DFT results

compound, space group, case, method, remark, formation energy [eV]
ordered Mg0.4Cd0.2Zn0.4Se, P1, "neutral selenium vacancy (next to 4 Mg), 30-atom supercell, referenced to the pure elements", PBEsol, -, 3.75
Sr2HgP2 (strontium mercury phosphide), Cmc21, "neutral strontium vacancy (9-fold site), 30-atom supercell, referenced to the pure elements", BEEF-vdW, doubtful: it includes the strain energy of another functional's geometry, 4.08
Ta3Nb2TiC6 (tantalum niobium titanium carbide), P1, "neutral carbon vacancy (site 1 of 6), 24-atom supercell, referenced to the pure elements", r²SCAN, -, 0.58
LiNbWO6, P-421m, "neutral W-on-Li antisite, 36-atom cell, from the pure elements", PBEsol, -, 3.02
Ir-Pd compound IrPd7, Fm-3m, "neutral iridium vacancy, 32-atom supercell, Ir-rich conditions", PBEsol, -, 1.26
ordered CdSe0.75Te0.25, Pm, "neutral hydrogen at an interstitial site, 32-atom supercell, referenced to the pure elements", MACE-MPA-0 (machine-learned potential), -, 1.11
PdNb2S6 (palladium niobium sulfide), C2/m, "neutral sulfur vacancy (site 1 of 3), 27-atom supercell, referenced to the pure elements", HSE06, doubtful: it includes the strain energy of another functional's geometry, 2.40
Al4Ga2As3Sb3, P3m1, "neutral arsenic vacancy (next to 4 Al), 48-atom supercell, referenced to the pure elements", r²SCAN, -, 4.12